First-principles data

crystal  symmetry  case  method  result  measured
rhombohedral SbSiSe3  No. 148  electron carriers  HSE06 + spin-orbit coupling  thermoelectric power (TEP) at 600 K with doping of 1e+18 per cubic centimetre -405 uV/K; thermoelectric power (TEP) at 600 K with doping of 1e+19 per cubic centimetre -223 uV/K; thermoelectric power (TEP) at 600 K with doping of 1e+20 per cubic centimetre -135 uV/K; thermoelectric power (TEP) at 600 K with doping of 1e+21 per cubic centimetre -86 uV/K  -
α-Ta5Si3  No. 140  Ta(4f7/2) photoemission peak  HSE06  BE relative to EF 22.13 eV  -
HfS2  R-3m  -  r2SCAN+rVV10  formation energy relative to the convex hull 0.0 meV atom⁻¹; cohesive energy (E_coh) 6.08 eV per atom; density 5.94 g/cm³; formation energy E_f calculated with spin–orbit coupling (SOC) -1.800 eV per atom  HfS2 (hexagonal, P-3m1): density 6.03 g/cm³ (theoretical density)
orthorhombic K2LiInAs2  No. 64  temp. 300 K  r2SCAN+rVV10  a-axis phonon thermal conductivity κph 2.4 W/(m·K); κ_lat (b axis) 1.1 W/(m·K); lattice thermal conductivity along [001] 2.4 W/(m·K)  -